Task: estimate the GGA-PBEsol result for ordered Cd$_{0.5}$Zn$_{0.5}$S$_{0.75}$Te$_{0.25}$ in Pm.
Answer: energy of formation -0.61 eV per atom

Q: What does PBE+D3(BJ) give for a nanosheet of lead tin iodide (PbSnI$_{6}$) in R3 (layer count 1)?
A: The energy of formation is -0.68 eV per atom.